DFT results

r²SCAN with HSE06 band edges run on zirconia–Fe3Mo interface (remark: a learned potential made the glass; doubtful) finished: p-type Schottky barrier height = 3.687 eV
r²SCAN with HSE06 band edges run on alumina–Ta3Ca interface (remark: a learned potential made the glass; doubtful) finished: p-type Schottky barrier height = 5.107 eV
r²SCAN with HSE06 band edges run on PdCu3 on 3C-SiC(110) (remark: this method failed its lab check) finished: n-type Schottky barrier height = 0.56 eV, p-type Schottky barrier height = 1.66 eV
r²SCAN run on aluminum nitride (000-1) with a Ti5Sn3 overlayer finished: interfacial energy γ = 1.95 J m-2
HSE06 + spin-orbit coupling run on interface of AlGaN (Al fraction 0.25) with InAlN (In fraction 0.125) (substrate: GaN(0001)) finished: CBO (In0.125Al0.875N − Al0.25Ga0.75N) = 0.358 eV, calculated band gap Eg of Al0.25Ga0.75N = 3.683 eV, calculated band gap Eg of In0.125Al0.875N = 4.338 eV
r²SCAN run on crystalline NbTiC2 on amorphous ZrO2 with 2 O/nm² between them (remark: a learned potential made the glass) finished: vacuum work function of the electrode cleaved from the insulator = 5.822 eV, ideal work of separation with unrelaxed surfaces = 3.667 J m-2
r²SCAN+rVV10 with HSE06 band edges run on orthorhombic indium monosulfide (100) covered by orthorhombic nickel germanide (101) (remark: this method failed a lab check: a barrier's change between two metals on one substrate) finished: n-type Schottky barrier height = 0.39 eV, p-type Schottky barrier height = 1.49 eV
r²SCAN+rVV10 with HSE06 band edges run on I-42m Cu2CdGeSe4(001) on P-4m2 Si3Ge(110) [diamond structure (100)] finished: VBO (Cu2CdGeSe4 − Si3Ge) = -0.43 eV, CBO (Cu2CdGeSe4 − Si3Ge) = -0.43 eV
r²SCAN+rVV10 with HSE06 band edges run on orthorhombic scandium(III) selenide (001)/tetragonal magnesium fluoride (100) heterointerface finished: VBO (Sc2Se3 − MgF2) = 6.13 eV, CBO (Sc2Se3 − MgF2) = -2.25 eV
r²SCAN with HSE06 band edges run on gallium arsenide (001) with a niobium trialuminide overlayer (remark: this method failed its lab check) finished: n-type Schottky barrier height = 0.27 eV, p-type Schottky barrier height = 0.96 eV
r²SCAN+rVV10 run on cubic TmMg(100) on top of cubic SiGe(110) finished: shortest distance across the interface = 2.73 Å, interface dipole = -1.56 eV
r²SCAN run on NiSi2 on Si(111), with segregated Ge finished: interfacial energy γ = 0.36 J m-2
r²SCAN+rVV10 with HSE06 band edges run on thortveitite-type indium disilicate (110)/orthorhombic Sr3P4(100) heterointerface finished: VBO (In2Si2O7 − Sr3P4) = -3.62 eV, CBO (In2Si2O7 − Sr3P4) = -0.34 eV
r²SCAN with HSE06 band edges run on Nb3Ta on amorphous Al2O3 (remark: a learned potential made the glass; doubtful) finished: p-type Schottky barrier height = 4.388 eV
r²SCAN run on Al0.7Ti0.3O1.65/1L tungsten disulfide (remark: a learned potential made the glass; this method failed its lab check) finished: gate dielectric density = 3.057 g/cm^3, optical permittivity of the dielectric = 3.242
r²SCAN+rVV10 run on cubic barium fluoride (111) on top of hexagonal tungsten carbide (10-11) (remark: an idealized interface; this method failed its lab check) finished: high-frequency (clamped-ion) inverse interface capacitance = -2.5 m²/F, additional equivalent oxide thickness (EOT) with clamped ions = -0.9 Å